DFT results

| compound | symmetry | method | result |
|---|---|---|---|
| Ge3Os2 | P-4c2, tetragonal | hybrid DFT (HSE06) | smallest vertical energy difference, up to 5 eV, between the electron band and the next band near the conduction band edge in HSE06 0.13 eV |
| BeCu2S4Sn | I-42m, tetragonal | hybrid DFT (HSE06) | smallest vertical energy difference, up to 5 eV, between the electron band and the next band near the conduction band edge in HSE06 1.30 eV |
| Tl2BeGeTe4 | I-42m | hybrid DFT (HSE06) | smallest vertical energy difference, up to 5 eV, between the electron band and the next band near the conduction band edge in HSE06 0.58 eV |
| As3Ga5Se3 | Pmm2, orthorhombic | hybrid DFT (HSE06) | smallest vertical energy difference, up to 5 eV, between the electron band and the next band near the conduction band edge in HSE06 0.64 eV |
| α-Ge | - | hybrid DFT (HSE06) | smallest vertical energy difference, up to 5 eV, between the electron band and the next band near the conduction band edge in HSE06 2.21 eV |
| Ga2MgN4Si | I-42m, tetragonal | hybrid DFT (HSE06) | smallest vertical energy difference, up to 5 eV, between the electron band and the next band near the conduction band edge in HSE06 0.37 eV |
| diamond cubic Si | Fd-3m | hybrid DFT (HSE06) | smallest vertical energy difference, up to 5 eV, between the electron band and the next band near the conduction band edge in HSE06 0.16 eV |
| spinel CuInS4Sn | Imma, orthorhombic | hybrid DFT (HSE06) | smallest vertical energy difference, up to 5 eV, between the electron band and the next band near the conduction band edge in HSE06 0.00 eV |
| orthorhombic GeN2Zn | Pna21, orthorhombic | hybrid DFT (HSE06) | smallest vertical energy difference, up to 5 eV, between the electron band and the next band near the conduction band edge in HSE06 2.48 eV |
| N2S4 | P42nm, tetragonal | hybrid DFT (HSE06) | smallest vertical energy difference, up to 5 eV, between the electron band and the next band near the conduction band edge in HSE06 0.35 eV; larger of the average electron and hole effective masses in HSE06 11.9 m_e |
| O3SrZn2 | Cmc21, orthorhombic | hybrid DFT (HSE06) | smallest vertical energy difference, up to 5 eV, between the electron band and the next band near the conduction band edge in HSE06 2.70 eV |
| ZnAu2SnS4 | I-42m | hybrid DFT (HSE06) | smallest vertical energy difference, up to 5 eV, between the electron band and the next band near the conduction band edge in HSE06 2.69 eV |